Simulation summary

PBEsol on r²SCAN geometries predicts that N on O's site (1.7 Å into the monoclinic HfO2(001) from the electrode's outer plane; nearest its centre are N at 0.0 Å, Al at 1.9 Å and Hf at 2.0 Å) in a stack of Ti3AlC(001)/monoclinic HfO2(001)/Ti3AlC(001) (remark: atoms' shifts narrowly missed their lab check; one small model of the interface; atoms move off their sites; the stack's own moments are left out) has an Al 2p ΔBE due to the defect (initial state, single atom, r = 1.9 Å from the defect centre) of 0.07 eV, a Hf 4f ΔBE due to the defect (initial state, single atom, r = 2.0 Å from the defect centre) of -0.33 eV, a Hf 4f ΔBE due to the defect (initial state, single atom, r = 2.1 Å from the defect centre) of -0.44 eV, a Ti 2p ΔBE due to the defect (initial state, single atom, r = 2.2 Å from the defect centre) of -0.09 eV, a defect-induced O 1s BE shift without final-state effects (one atom 2.9 Å from the defect center, lower signed value of the 2 site types there) of -0.16 eV and an initial-state O 1s core-level shift (CLS) in binding energy due to the defect for a single atom at 2.9 Å from its centre (higher in value of 2 inequivalent sites there) of 0.07 eV.
transition-state theory on HSE06//r²SCAN+rVV10 with r²SCAN+rVV10's prefactor gives a single Pb adatom on monolayer WSe2 (remark: the same calculation in r2SCAN+rVV10 missed its lab check on barriers) a jump rate per path along the easiest diffusion direction at 25 °C of 1.4e+07 s⁻¹, a jump rate per path along the easiest diffusion direction at 100 °C of 1.1e+08 s⁻¹, a jump rate per path along the easiest diffusion direction at 250 °C of 1.1e+09 s⁻¹ and a jump rate per path along the easiest diffusion direction at 400 °C of 4e+09 s⁻¹.
DFT (r2SCAN) predicts that TaAl3 [I4/mmm] (D0₂₂-type, tensile strain along [100] with all other stress components relaxed) has a ΔV/V_0 at 1% tensile strain of 0.5 %, a ΔV/V_0 at 2.5% tensile strain of 1.4 %, a ΔV/V_0 at 5% tensile strain of 2.8 %, a ΔV/V_0 at 7.5% tensile strain of 4.4 %, a ΔV/V_0 at 10% tensile strain of 5.9 % and a ΔV/V_0 at 12.5% tensile strain of 7.2 %.
HSE06 on r²SCAN+rVV10 geometries predicts that perovskite-type BaTiO3 in which niobium replaces 1 of the titanium atoms and nitrogen replaces 1 of the oxygen atoms in 8 formula units (lowest-energy arrangement identified, zero stress, space group Cm (No. 8)) (remark: not checked against measurements) has a calculated energy band gap of 3.26 eV.
hybrid DFT (HSE06) predicts that Cu incorporated on the Ge sublattice (Cu_Ge) in ordered GeSe0.25S0.75 [P-1] (ordered alloy, Wyckoff site 2i with 2 S and 1 Se neighbors at an average distance of 2.48 Å, chemical potentials of the pure elements) (remark: not checked against measurements) has a defect formation energy E^f for a mid-gap Fermi level of -0.17 eV, a favored charge state for the Fermi level at the gap center of -1 e, a defect formation energy of the 0 charge state for E_F at the valence band edge of 0.54 eV, a defect formation energy of the -1 charge state for E_F at the valence band edge of 0.65 eV and a defect formation energy of the -3 charge state for E_F at the valence band edge of 3.91 eV.
transition-state theory with Eckart tunneling on r²SCAN-D4//ωB97X-D3(BJ) gives the gas-phase protolysis Sb(N(CH3)2)3 + CH3OH → Sb(N(CH3)2)2(CH3O) + HN(CH3)2 (remark: the same calculation in ωB97M-V missed its lab check on rates) a common logarithm of the high-pressure limiting rate coefficient in cm³ molecule⁻¹ s⁻¹ at 100 °C of -14.7, a common logarithm of the high-pressure limiting rate coefficient in cm³ molecule⁻¹ s⁻¹ at 200 °C of -14.7, a common logarithm of the high-pressure limiting rate coefficient in cm³ molecule⁻¹ s⁻¹ at 300 °C of -14.6 and a common logarithm of the high-pressure limiting rate coefficient in cm³ molecule⁻¹ s⁻¹ at 400 °C of -14.5.
harmonic transition-state theory on r²SCAN+rVV10//rev-vdW-DF2 predicts that the dissociation of adsorbed Al(CH3)2Cl into adsorbed Al(CH3)2 and Cl on CH2CHCH2-precovered Al/Co-terminated CoAl(110) (3.3 CH2CHCH2/nm²) (cell cross-section 0.91 nm^2) (remark: the same calculation in rev-vdW-DF2 missed its lab check on clean surfaces' barriers; the barrier may be too high, as the path starts above the reactants' lowest state; the layer rearranges into a higher form than its reference, and a lower one may exist; no saddle, and the path may rise further; the slab's lower magnetic state isn't used; may be too fast, as any rise to the separated fragments isn't counted) has a log10 of the forward rate constant in s⁻¹ at 200 °C of 6.0, a log10 of the forward rate constant in s⁻¹ at 300 °C of 7.1, a log10 of the forward rate constant in s⁻¹ at 400 °C of 7.9 and a log10 of the reactive sticking coefficient at 300 °C, neglecting site blocking by the layer of 0.0.
LAK on r²SCAN geometries gives a Ga atom (bonded to 4 O; 3.87 Å from the defect) at an O vacancy holding two H (charge +2; as one H on metal and a hydroxyl; the missing O was bonded to 2 Ga and 1 Zn; nearest metals Ga at 1.9 Å, Ga at 2.2 Å, Zn at 2.6 Å, Ga at 3.0 Å and Ga at 3.6 Å) in amorphous In-Ga-Zn oxide (In:Ga:Zn = 1:4:1) (remark: such values missed their lab check; a learned potential made the glass) a ⁷¹Ga quadrupole coupling C_Q (eQV_zz/h) of -18.7 MHz.
r²SCAN+rVV10 gives the band of the up-and-down vibration of H bonded to three Rh (one mode per cell) at the reacting site before the step Cl* + H* → HCl (earlier: HCl dissociates at a bond to H) on clean Rh(111) surface (supercell cross-section 1.0 nm²) (remark: such values missed their lab check in r2SCAN+rVV10) a harm. freq. of 1130 cm^-1 and a harmonic frequency with H replaced by D of 799 cm^-1.
DFT (r2SCAN) predicts that Cl incorporated on the O sublattice neighboring Cl incorporated on the O sublattice (Cl_O–Cl_O) in cuprite Cu2O (charge state -2) (remark: such values missed their lab check) has an initial-state shift in O 1s core-electron binding energy (ΔCEBE) from its perfect-crystal value, for a single atom 3.1 Å from the defect center of -1.36 eV.
r²SCAN on HSE06 geometries gives Al on Zr's site next to Ta on Zr's site in monoclinic ZrO2 [P21/c] (charge +1, spin 1/2, about C1 symmetry, nucleus: Zr with 7 O at 2.04 to 2.36 Å, 2.36 Å from the atom with the most spin) (remark: a lower, rearranged state exists) a quadrupolar coupling constant of ⁹¹Zr of -36.3 MHz and an integrated spin magnetization in the atom's Voronoi volume of -0.011 electrons.
hybrid DFT (HSE06) gives Ca incorporated on the Ga sublattice neighboring Sn incorporated on the Ga sublattice (Ca_Ga–Sn_Ga) in GaN (charge +1, spin 1/2, about C1 symmetry, nucleus: Ga with 4 N at 1.92 to 1.96 Å, 1.96 Å from the atom with the most spin) a ⁶⁹Ga quadrupole coupling constant of 22.1 MHz, a nuclear quadrupole coupling asymmetry η of 0.35, an integrated spin magnetization in the atom's Voronoi volume of -0.008 electrons, an atomic s spin population ρ_s (PAW sphere) of -0.005 electrons, an atomic p spin population ρ_p (PAW sphere) of -0.011 electrons and a d-orbital spin population in the atom's PAW sphere of 0.008 electrons.
CCSD(T)//ωB97X-D3(BJ) gives the gas-phase dissociation CuCl(PMe3) → Cu(PMe3) + Cl (remark: not checked against measurements) a 0 K bond dissociation energy of 5.25 eV.
ωB97X-D3(BJ) predicts that an intermediate of the gas-phase reaction MoO2Br2 + Si(OH)3(Si(OH)3) → MoO2(Si(OH)3)Br + SiBr(OH)3 (singlet, whose only reacting bonds are the old Si-Si and the new Si-Br, off the path; second reactant: a molecular model of an oxygen vacancy, which is an Si-Si bond; surface modeled: silica) has an entropy minus the summed entropies of the isolated reactants, all at 1 bar and 298 K of -216.5 J/(mol K), a Mo-O distance (shortest additional bond between the two reactants) of 2.06 Å, a Mo-O Mayer bond order (shortest additional bond between the two reactants) of 0.53, a Mo-O distance (longest additional bond between the two reactants) of 2.54 Å, a Mo-O Mayer bond order (longest additional bond between the two reactants) of 0.21 and a Hirshfeld fragment charge (first reactant) of -0.15 e.
PBEsol on HSE06 geometries predicts that a regular Si-Si bond with added N (charge 0; spin moment 1 μB; 1.2 Å into the Si from the interface; nearest its centre are N at 0.1 Å, Si at 1.6 Å and Si at 1.6 Å) in a stack of nitrided SiO2 on (001) silicon (remark: atoms' shifts narrowly missed their lab check; one small model of the interface) has a defect-induced Si 2p XPS binding energy shift in the initial-state approximation, averaged over 2 atoms located 1.6 Å from the center of the defect of -0.48 eV, a N 1s ΔBE due to the defect (initial state, single atom, r = 2.8 Å from the defect centre) of -0.32 eV, an O 1s ΔBE due to the defect (initial state, single atom, r = 2.8 Å from the defect centre) of -0.18 eV, an O 1s ΔBE due to the defect (initial state, single atom, r = 2.9 Å from the defect centre) of -0.16 eV, a defect-induced Si 2p XPS binding energy shift in the initial-state approximation, averaged over 2 atoms located 3.0 Å from the center of the defect of -0.04 eV and a defect-induced Si 2p XPS binding energy shift in the initial-state approximation, averaged over 2 atoms located 3.1 Å from the center of the defect of -0.06 eV.
DFT (r2SCAN) gives Ag on Zr's site in Pb2ZrTiO6 [R3m] a Bader charge of the Ag atom in charge state +4 of 1.22 e, a Bader charge of the Ag atom in charge state +3 of 1.20 e, a Bader charge of the Ag atom in charge state 0 of 1.35 e, a Bader charge of the Ag atom in charge state -2 of 1.00 e and a Bader charge of the Ag atom in charge state -3 of 0.65 e.
HSE06 on r²SCAN geometries gives a Zn atom (bonded to 4 O; 2.84 Å from the defect) at an O vacancy holding two H (charge +2; as one H on metal and a hydroxyl; the missing O was bonded to 2 In and 1 Ga; nearest metals In at 2.0 Å, In at 2.1 Å, Ga at 2.8 Å, Ga at 3.0 Å and Ga at 3.4 Å) in In-Ga-Zn oxide (amorphous, 3:2:1 metal atomic ratio) (remark: such values missed their lab check; a learned potential made the glass; the sign means little, as η is near 1) a C_Q(⁶⁷Zn) of 22.7 MHz.
RPBE//rev-vdW-DF2 predicts that CH3F(ads) → CH3(ads) + F(ads) on the Ir(100) surface (remark: not checked against measurements) has a ΔE_rxn (species adsorbed separately) of -0.39 eV.
binary-encounter-Bethe (BEB) theory on G0W0 levels//ωB97X-D3(BJ) predicts that gaseous IrI(CO)2 (name: dicarbonyliodoiridium) (remark: not checked against measurements) has an electron-impact ionisation rate coefficient for Maxwellian electrons at kT = 2 eV of 7.1e-16 m³/s, an electron-impact ionisation rate coefficient for Maxwellian electrons at kT = 3 eV of 5e-15 m³/s, an electron-impact ionisation rate coefficient for Maxwellian electrons at kT = 5 eV of 2.9e-14 m³/s and an electron-impact ionisation rate coefficient for Maxwellian electrons at kT = 10 eV of 1.3e-13 m³/s.
r²SCAN ΔSCF on HSE06 geometries predicts that an O atom (bonded to 4 Hf at 2.04 to 2.41 Å; 2.6 Å from the defect's centre; 3.4 Å into the amorphous HfO2 from the interface) at an O vacancy (charge 0; 2.7 Å into the amorphous HfO2 from the interface) in a stack of HfO2 film on the Si(001) substrate (remark: atoms' shifts narrowly missed their lab check; one small model of the interface) has an O 1s core-electron binding energy shift (ΔCEBE), zeroed at the interior average of the amorphous HfO2 film without the defect of -0.29 eV.
DFT (r2SCAN) gives Au [Fm-3m] (fully relaxed (111)[1-10] shear deformation) a minimum acoustic wave modulus ρv_min² (7% shear strain) of 1.9 GPa.
LC-ωPBE-D3(BJ)/SMD//B3LYP-D4 gives the reaction of H3O⁺(aq) with the SiGe model cluster Si(GeH3)3-OH that hydrolyzes the Si–O bond (3 extra explicit H2O, [etchant] = 1 M, associative pathway) (remark: this method missed its lab check; the change with temperature is unreliable; probably too high, as the hydronium must stay beside the bond) a decadic logarithm of the Eyring–Polanyi rate per bond in s⁻¹ at 80 °C with etchant at 1 mol dm⁻³ of 2.2 and a decadic logarithm of the Eyring–Polanyi rate per bond in s⁻¹ at 160 °C with etchant at 1 mol dm⁻³ of 2.5.
transition-state theory on r²SCAN+rVV10 predicts that the reaction Si-O + HF → Si-F + H-O of one molecule with one Si-O bond in Na2Si2O5 glass (attack on Si bonded to 4 O, cleaving one typical 1.67 Å bond to O that bridges 2 Si at 128°) (remark: not checked against measurements; a learned potential made the glass; other bonds change too; the search is unsure in glasses with a metal; the highest of 2 saddles; rough, as the saddle's unstable mode wasn't resolved; no tunnelling or back reaction) has a log10(r/s⁻¹) for the per-bond rate r at 400 °C and an equilibrium gas pressure of 1 bar of 0.1 and a log10(r/s⁻¹) for the per-bond rate r at 900 °C and an equilibrium gas pressure of 1 bar of 2.8.
ωB97M-V/C-PCM//B3LYP-D4 gives the aqueous cleavage of the Si-B bond of SiH2(OH)-BH3⁻ (a cluster model of boron-doped silicon) by water (helped by NH3) (3 additional explicit water molecules, 1 M etchant, direct pathway without adduct formation) (remark: this method missed its lab check) a reactant-complex free energy at 25 °C, referenced to the free reactants of 22.1 kJ/mol, a Gibbs free energy of TS1 relative to the separated reactants (2 H transfers) at 25 °C of 146.9 kJ/mol, a Gibbs free energy of the intermediate (bond intact) relative to the separated reactants at 25 °C of 52.9 kJ/mol, a Gibbs energy of the second transition state relative to the separated reactants (Si-O forms, Si-B breaks and 2 H transfers, 25 °C) of 60.6 kJ/mol and a Gibbs energy ΔG of the post-reactive complex relative to the reactants at infinite separation (25 °C) of -68.6 kJ/mol.
HSE06 on r²SCAN+rVV10 geometries gives zinc and germanium co-doped AlN, rocksalt phase, at 16.7% and 16.7% of the cation sites, respectively (zero external stress, random alloy modelled by one Al32Zn8Ge8N48 SQS) (remark: the same calculation in r2SCAN+rVV10 missed its lab check) an energy relative to the wurtzite phase of 501.2 meV per formula unit.
detailed balance with unit sticking on r²SCAN+rVV10//rev-vdW-DF2 gives SiH2I2 adsorbed on Si/Ti-terminated Ti5Si3(0001) (remark: the same calculation in rev-vdW-DF2 missed its lab check on binding energies; run without spin, with rev-vdW-DF2's change with spin added; the program warned about an electronic state; an adsorbate has partly split; some starts fell apart, so it may be short-lived) a log10 of the desorption rate constant in s⁻¹ at 200 °C of -16.5, a log10 of the desorption rate constant in s⁻¹ at 300 °C of -10.7 and a log10 of the desorption rate constant in s⁻¹ at 400 °C of -6.6.
rev-vdW-DF2 predicts that the sublimation Mn2(C7H12N3)2(C5H5)2(s) → Mn2(C7H12N3)2(C5H5)2(g) (C7H12N3 has SMILES C1CN=C2[N-]CCCN2C1) (P-1 molecular crystal with 1 formula unit in the primitive unit cell) (remark: this method missed its lab check on differences between like compounds; the crystal's bond lengths may be wrong, to judge by measurements; this functional's sublimation energies depend on the pseudopotentials) has a static sublimation energy without vibrational contributions of 183.6 kJ/mol, a ΔH_sub(298 K) of 177.7 kJ/mol, a crystal dissociation energy into unrelaxed monomers of 187.8 kJ/mol and an intramolecular energy change on going from the crystal conformation to the relaxed gas-phase conformation of -4.2 kJ/mol.
r²SCAN+rVV10 predicts that a free-standing (10-10) La2O3 slab (hexagonal, P-3m1) comprising 4 cation layers (orientation referred to a 3.9 Å × 3.9 Å × 6.1 Å cell, 2×1 periodic cell, after adsorption of 2 HF per 48 Å² on each face) (remark: not checked against measurements) has an average bond distance in metal layer 1 counting inward from the surface (mean of top and bottom) of 2.429 Å and an average bond distance in metal layer 2 counting inward from the surface (mean of top and bottom) of 2.450 Å.
r²SCAN on r²SCAN+rVV10 geometries predicts that a C atom (in a molecule with no bond to the surface; bonded to 2 H, C and Si) of intact adsorbed Si(nPr)(OMe)3 on SiO2(101) (α-cristobalite, OSiMe3: 2.4 nm⁻², OH: 2.4 nm⁻²) (coverage 0.61 × 10¹⁴ cm⁻²) (remark: one of several forms of this termination) has a net Bader charge of the carbon atom in the ground state of -0.71 e, a Bader atomic charge q(C) in the core-hole final state, hole charge counted of -1.40 e and a number of electrons gained by the adsorbate on core-hole formation from Bader analysis, which overestimates the charge transfer of 0.06.
LAK on r²SCAN geometries predicts that a Ga atom (neighbours O at 1.87, 1.91 and 1.96 Å; nearest metal Ga at 2.89 Å; 1.64 Å from the defect) with the most spin in its sphere at an O vacancy with one H 2.4 Å away (charge 0; as H on metal; the missing O was bonded to 3 In and 1 Ga; the metals nearest to the vacant site are Ga at 1.6 Å, In at 2.3 Å, In at 2.5 Å, In at 3.6 Å and Ga at 3.8 Å) in amorphous In-Ga-Zn oxide (In:Ga:Zn = 3:1:1) (remark: not checked against measurements; a learned potential made the glass; it may ionize in a larger cell; the isotropic part lacks core polarization; this form is never the stable one in HSE06) has an isotropic average Tr(A)/3 of the ⁶⁹Ga hyperfine tensor of 3641 MHz, a ⁶⁹Ga hyperfine tensor principal component with the smallest absolute value of 3579 MHz, a ⁶⁹Ga hyperfine tensor eigenvalue of second-largest magnitude of 3581 MHz and a ⁶⁹Ga hyperfine principal value (largest in magnitude) of 3764 MHz.
HSE06 on r²SCAN geometries gives an O atom (bonded to 1 In and 2 Ga; 2.95 Å from the defect) at an O vacancy holding one H (charge +1; as H on metal; the missing O was bonded to 2 Ga and 1 Zn; nearest metals Ga at 1.8 Å, Zn at 2.0 Å, Ga at 2.8 Å, Zn at 3.3 Å and Ga at 3.5 Å) in amorphous In-Ga-Zn oxide (In:Ga:Zn = 1:3:2) (remark: such values missed their lab check; a learned potential made the glass; includes a lasting rearrangement of the glass) a ¹⁷O quadrupole coupling constant (C_Q) of 5.58 MHz.
r²SCAN+rVV10 gives a surface O atom (bonded to H and 2 Ti, and to Ti of the adsorbate; 1.2 Å below the adsorbate-free surface's top heavy atom) beside the adsorbed product of the step O-Ti(OEt)3* + H2O → O-Ti(OH)(OEt)2* + EtOH (earlier: Ti(OEt)4 monomer binds at O-H and loses OEt as EtOH) on hydroxylated anatase TiO2(001), with 4.7 terminal OH per nm² (coverage 0.78 per nm²) (remark: the real surface's full reconstruction is left out; the product may have lower forms) an oxygen–hydrogen bond length of 0.97 Å, a minimum O–Ti bond length of 2.08 Å, an O-Ti bond length (max) of 2.44 Å and an O(surface)-Ti(adsorbate) bond distance of 2.13 Å.